Simulation summary

Q: What does ωB97X-D3(BJ) give for gaseous GaCp3⁺ (doublet, rearranged, cation of: tris(cyclopentadienyl)gallium)?
A: The energy of zero-point vibrations is 6.836 eV.

Q: What does ωB97X-D3(BJ) give for gaseous Hf(NiPr2)(OMe)3⁻ (doublet, anion of: (diisopropylamido)trimethoxohafnium) (remark: the ion is at best metastable)?
A: The energy of zero-point vibrations is 8.653 eV.

Task: estimate the ωB97X-D3(BJ) result for gaseous MoCl(NCMe)⁻ (quintet, rearranged, anion of: (acetonitrile)chloromolybdenum).
Answer: energy of zero-point vibrations 1.274 eV, lowest harmonic vibrational wavenumber 55 1/cm and highest harmonic frequency 3105 1/cm

Q: What does ωB97X-D3(BJ) give for gaseous MnCp(C2H4)(CO)2 (name: dicarbonyl(cyclopentadienyl)(ethylene)manganese)?
A: The energy of zero-point vibrations is 4.337 eV.

Q: What does ωB97X-D3(BJ) give for gaseous TeMePh⁻ (doublet, in loosely held pieces, anion of: methyl(phenyl)tellurium) (remark: the ion is at best metastable)?
A: The energy of zero-point vibrations is 3.304 eV.

Task: estimate the ωB97X-D3(BJ) result for gaseous Ge(dmae)2 (name: bis(2-dimethylaminoethoxo)germanium).
Answer: energy of zero-point vibrations 7.950 eV

Task: estimate the ωB97X-D3(BJ) result for gaseous Pt(CO)3(NMe3)⁻ (doublet, in loosely held pieces, anion of: tricarbonyl(trimethylamine)platinum).
Answer: energy of zero-point vibrations 3.923 eV

Q: What does ωB97X-D3(BJ) give for gaseous Y(OAc)3 (name: tris(acetato)yttrium)?
A: The energy of zero-point vibrations is 4.190 eV.

Task: estimate the ωB97X-D3(BJ) result for gaseous Cr(CO)5(OH2)⁻ (doublet, in loosely held pieces, anion of: aquapentacarbonylchromium).
Answer: energy of zero-point vibrations 1.756 eV